With harmonic transition-state theory on r2SCAN+rVV10//rev-vdW-DF2, we obtain for the reaction CH3OH* → CH2OH* + H* on Si-terminated PtSi(011) (axes b < a < c) (remark: the same calculation in rev-vdW-DF2 missed its lab check on barriers) a log10(k_1/s⁻¹), forward step, T = 200 °C of -1.7, a log10(k_1/s⁻¹), forward step, T = 300 °C of 0.9, a log10(k_1/s⁻¹), forward step, T = 400 °C of 2.7, a log10 of the site-normalized backward rate constant in s⁻¹ at unit coverages, 300 °C of -5.1 and a log10 of the reaction probability per gas-surface collision at 300 °C of -7.0.

Calculations on a surface Ru atom (bonded to 9 Ru, and to 2 C of the adsorbate; level with the adsorbate-free surface's top heavy atom; one of 2 alike) beside intact adsorbed Ru(EtCp)2 on bare Ru(0001) surface (coverage 0.99 per nm²) with r2SCAN on r2SCAN+rVV10 geometries (remark: at best metastable, as a reacted form is lower) yield a Bader charge on Ru in the ground state of 0.06 e and a Q_Bader of Ru (final state, incl. core-hole charge) of -0.22 e.

Calculations on Ru in an interstitial position in anatase (titania) with r2SCAN yield a d_min(Ru–O), q = +6 of 1.77 Å, a d_min(Ru–O), q = +3 of 1.96 Å, a d_min(Ru–O), q = +2 of 2.00 Å and a d_min(Ru–O), q = 0 of 2.08 Å.

Calculations on a substitutional Se dopant in c-elemental silicon with r2SCAN with HSE06 band edges (remark: unreliable, as a larger cell changes the relaxation energy greatly) yield an average phonon energy for electron capture in charge state +2 of 42 meV.

Calculations on CH2F2 adsorbed on fluorinated α-Al2O3(0001), with 15.3 bridging F per nm² (coverage 0.73 per nm², intact) with r2SCAN+rVV10 yield a smallest interatomic distance between non-bonded adsorbate F and surface Al atoms of 3.29 Å, a largest Δr(C–F) upon adsorption of 0.005 Å and a largest Δr(C–H) upon adsorption of 0.000 Å.

Calculations on a S dopant on an O site in ordered Hf0.5Zr0.5O2 (No. 4) (an ordered alloy, on the 2a site with 2 Zr + 1 Hf + 1 O neighbours at a mean 2.21 Å) with DD-RSH-CAM (remark: a charge may not be stable) yield a trap level E_t − E_v (4+/2+) of 2.06 eV, a trap depth E_c − E_t (4+/2+) of 4.68 eV, a trap level E_t − E_v (2+/0) of 2.64 eV, a trap depth E_c − E_t (2+/0) of 4.10 eV, a trap level E_t − E_v (0/−) of 6.04 eV and a trap depth E_c − E_t (0/−) of 0.70 eV.

Calculations on a Rh dopant on a Ga site in InGaZnO4 (indium gallium zinc oxide) (No. 10) (with its cations ordered, in its lowest form at each charge) with HSE06 (remark: the supercell may bias an open shell's anisotropy; not checked against measurements) yield a hydrostatic strain-induced shift in formation energy for charge state q = +1 at ΔV/V = -1.5%, with E_F at the valence band maximum of 86 meV, a hydrostatic strain-induced shift in formation energy for charge state q = +1 at ΔV/V = +1.5%, with E_F at the valence band maximum of -82 meV, a formation energy at -2% (001) biaxial strain relative to the unstrained crystal, charge state +1, Fermi level at the valence band maximum of 9 meV, a formation energy at +2% (001) biaxial strain relative to the unstrained crystal, charge state +1, Fermi level at the valence band maximum of -13 meV, a ΔE^f (q = +1, E_F = E_v, σ ∥ [100], ε = -1%) of -25 meV and a ΔE^f (q = +1, E_F = E_v, σ ∥ [100], ε = +1%) of 23 meV.

With r2SCAN, we obtain for off-center N on Al's site in Os2Al3 (I4/mmm) (the 4e Al site) (remark: another form has nearly the same energy) a point-defect relaxation volume from a 245-site supercell calculation of -2.2 Å^3, a distance from the point-defect atom to the closest aluminum atom of 1.95 Å, a N defect-atom offset from the site center, Δr of 1.11 Å and a Bader charge of the N defect atom of -1.40 e.

With HSE06+rVV10 on r2SCAN+rVV10 geometries, we obtain for single Re atom on free-standing graphene with a six-atom vacancy (one ring removed) whose 6 edge atoms are each terminated by one F (remark: the same calculation in r2SCAN+rVV10 missed its lab check; a second code binds it more weakly; a lower state that displaces an atom of the sheet isn't counted) a depth of the deepest binding site below the free-atom energy (positive if bound) of 0.57 eV.

Calculations on B in an interstitial position in 3C-carborundum (No. 216) (in the lowest form on its migration path) with HSE06 (remark: not checked against measurements) yield a triply degenerate eigenvalue of the elastic dipole tensor (q = +3, E_F = E_v, > 0 for dilatation of the crystal) of 1.9 eV.

Calculations on the reaction Si-O + H2O → Si-OH + H-O of one molecule with one Si-O bond in fluorinated silicate glass (SiOF) containing 7 at.% F (Si36F8O68 cell) (mean over 3 typical bonds) with PBE0-D3(BJ) on r2SCAN+rVV10 geometries (remark: barely checked against measurements; the glass is a bond-switching model; probably about 0.2 eV too low, to judge by coupled cluster on molecules) yield an E_TS (vs. free gas + empty glass) of 1.42 eV and an activation energy E_a from the lowest-energy pre-reaction state at the bond of 1.56 eV.

With CCSD(T)//ωB97X-D3(BJ), we obtain for ZrF(OH)⁺ formation from gas-phase ZrF2(OH) (e⁻ + ZrF2(OH) → ZrF(OH)⁺ + F + 2e⁻) (remark: not checked against measurements) a thermodynamic energy threshold E_thr at 0 K of 13.68 eV.

With CCSD(T)//ωB97X-D3(BJ), we obtain for the gas-phase dissociative ionization e⁻ + Et2O → CH3CHOCH2CH3 + H⁺ + 2 e⁻ (parent molecule: diethyl ether) a thermodynamic energy threshold E_thr at 0 K of 17.63 eV.

Calculations on a Se dopant on a Si site in zinc-blende Si0.5Ge0.5 (an ordered alloy, in its lowest form at each charge) with DD-r2SCAN (remark: not checked against measurements) yield a triply degenerate eigenvalue of the elastic dipole tensor (q = +1, E_F = E_v, > 0 for dilatation of the crystal) of 5.2 eV.

Calculations on a Ta dopant on a Si site in TiSi2 (titanium disilicide) (No. 70) with RPBE on r2SCAN geometries (remark: not checked against measurements) yield a Ta impurity formation energy, referenced to bulk Ta and bulk Si of 1.48 eV.

Calculations on gaseous SnCl2(OH2)⁻ (doublet, in loosely held pieces, anion of: aquadichlorotin) with ωB97X-D3(BJ) yield a closest Sn-Cl distance of 2.491 Å and an interatomic distance d(Sn-O) of 4.408 Å.

With ωB97X-D3(BJ), we obtain for gaseous Si(O)H (name: hydridooxosilicon) a harmonic vibrational wavenumber (mode 1 of 3, in increasing order) of 647 cm⁻¹, a harmonic vibrational wavenumber (mode 2 of 3, in increasing order) of 1219 cm⁻¹ and a harmonic vibrational wavenumber (mode 3 of 3, in increasing order) of 1975 cm⁻¹.

Calculations on monoclinic P21/c Hf0.5Zr0.5O2 with 18.8% cation-site Dy doping and 4.69% of O sites vacant for charge compensation (stress-free, one quasi-random Hf13Zr13Dy6O61 cell) with r2SCAN+rVV10 (remark: not checked against measurements) yield an average ion-clamped dielectric constant ε_∞ of 4.53.

Calculations on Si3N4 (trisilicon tetranitride) (No. 176) (β-Si3N4-type structure, in biaxial tension in (11-20), equal strains in the plane, free along its normal) with RPBE yield an average in-plane true stress at 12% biaxial strain of 37.6 GPa, an average in-plane true stress at 14% biaxial strain of 40.7 GPa and an average in-plane true stress at 16% biaxial strain of 43.1 GPa.

Calculations on PF3 adsorbed on Al/Co-terminated CoAl(110) with r2SCAN+rVV10//rev-vdW-DF2 (remark: the same calculation in rev-vdW-DF2 missed its lab check on binding energies; the slab's lower magnetic state isn't used) yield a ΔG_ads (harmonic approximation, 200 °C, 10 Pa) of -1.09 eV, a ΔG_ads (harmonic approximation, 300 °C, 10 Pa) of -0.84 eV and a ΔG_ads (harmonic approximation, 400 °C, 10 Pa) of -0.59 eV.

Calculations on (Al, Ta) co-doped rutile TiO2 with 2 Al and 2 Ta on Ti sites in 8 formula units (lowest arrangement found, stress-free, space group Imma, the ideal rutile cell's axes a ≤ b, single domain at 0 K and fixed strain) with r2SCAN+rVV10 with PBEsol's Born charges and ε∞ (remark: this method missed its lab check; undoped rutile TiO2 comes out much too soft) yield a minimum eigenvalue of the total (electronic + ionic) dielectric tensor of 31.4, a middle eigenvalue of the static dielectric tensor of 71.5 and an ε_static (largest eigenvalue) of 89.5.

With LAK, we obtain for L12 ScRh3 (remark: not checked against measurements) a total Fermi surface area, summed over both spins of 39.8 Å⁻², a v_F (Fermi-surface average) of 5.69 ×10⁵ m/s and an electronic density of states at the Fermi energy, N(E_F) of 0.809 states/(eV atom).

Calculations on the gas-phase dissociative electron attachment e⁻ + Sn(CH2Ph)Cl3 → Sn(CH2Ph)Cl2 + Cl⁻ with r2SCAN-D4//ωB97X-D3(BJ) (remark: not checked against measurements) yield a thermodynamic energy threshold E_thr at 0 K of -0.05 eV.

Calculations on monoclinic (P21/c) HfO2 with Lu on 6.25% of the cation sites and Nb on 6.25% of the cation sites (stress-free, one quasi-random Hf28Lu2Nb2O64 cell) with LDA (remark: not checked against measurements) yield a relative energy with respect to the ferroelectric Pca2_1 phase of -45.2 meV per formula unit.